compound	space group	system	theory	remark	result
chromium mononitride	I4/mmm, tetragonal	+2% (110) biaxial strain, out-of-plane dimension fixed	MVS	-	magnetic moment per atom 0.00 μB per atom
CaAu2Se2	P-3m1, trigonal	-	PET-OMAD-S (machine-learned potential)	-	E_form -0.62 eV atom⁻¹
Ta2IrNi8	C2/m, monoclinic	+1.5% biaxial strain parallel to (001)	r2SCAN	-	atomic volume 12.2 Å^3/atom
ZnIn2SnO6	R3, rhombohedral	-	mBJ	-	orientationally averaged effective hole mass (harmonic average) 2.411 m_e; median energy of optical transitions 10.60 eV
Li2ZnSi	F-43m, cubic	-	PET-OMAD-S (machine-learned potential)	without LO-TO splitting	top zone-centre optical mode 400 1/cm
ordered Sn0.5Si0.5Pb3	Amm2, orthorhombic	-	PET-OMAD-S (machine-learned potential)	-	atomic volume 28.0 Å^3/atom
U2PtC2	I4/mmm	-	HISS	-	magnetic moment per atom 0.78 μB per atom
La2CoSn	Pnma, orthorhombic	-	MACE-MPA-0 (machine-learned potential)	-	atomic volume 28.0 Å^3/atom
ordered Si0.125Ge0.875	P-4m2, tetragonal	at 3 gigapascals	r2SCAN	-	atomic volume 21.6 Å^3/atom
CdBe3S3Te	R3m, rhombohedral	-	PBEsol	-	lowest optical phonon frequency at Γ (imaginary shown as negative) 83.78 1/cm
VNb2Si2C5	P3m1, trigonal	-	PBEsol	-	E_form 0.11 eV atom⁻¹
CoAg4Cu3	P3m1, trigonal	+1.5% (10-10) biaxial strain, out-of-plane dimension fixed	MACE-MPA-0 (machine-learned potential)	-	strain energy 4.577 meV atom⁻¹; avg. in-plane stress (+ = tension) 3.100 GPa